First-principles data

We ran DFT (r2SCAN) on sodium on the calcium site in SrCaCuGe2Si (#69) (1/4 substitution) and found that its density of states within about 0.4 eV of the Fermi level is 0.244 states/eV per atom.

We ran hybrid DFT (HSE06) on phosphorus on the nitrogen site in TiTaN (#156) (1/9 substitution) and found that its density of states within about 0.4 eV of the Fermi level is 0.227 states/eV per atom.

When a neutral Zn vacancy (site 2 of 3) in MgCd2Zn3Te6 (Pmm2) (24-atom cell) is calculated with DFT (r2SCAN) (remark: doubtful), the net spin moment of the cell is 0.278 μB and the largest spin moment on one atom is 0.073 μB.

We ran B3PW91 on a neutral vacancy on the sulfur sublattice (site 1 of 3) in TiSn3S6Se2 (#164) (36-site supercell) (remark: doubtful: the cells may differ in a second way, such as a distortion that only some of them made, so their differences needn't come from the stated change) and found that its theoretical widest gap near the Fermi level is 1.639 eV and its theoretical gap between filled and empty levels is 1.639 eV.

When the (10-10) surface of Ni3Au2CuSn6 (P-3m1) (10.6 Å film) is calculated with DFT (r2SCAN), the mean distance to the nearest neighbour is 2.575 Å, the distance between the film's outermost nuclei is 9.361 Å and the shortest distance between two atoms is 2.508 Å.

We ran DFT (r2SCAN) on Pb substituting for Ta in TaNbRu6 (I4/mmm) (1 in 4) and found that its substitution energy is 3.01 eV.

When TiNb2Ge (#63) is calculated with PET-MAD-S 1.6 (machine-learned potential), the highest zone-centre vibration of the computed cell is 261.9 cm⁻¹ and the energy of mixing from Ti3Ge and Nb3Ge in the Cmcm structure is 40.98 meV/atom.

We ran HSE06+D3(BJ) on phosphorus on the oxygen site in AsOF (#14) (12.5% P-doped) and found that its theoretical gap between filled and empty levels is 2.179 eV, its net spin moment of the cell is 1 μB and its largest spin moment on one atom is 0.382 μB.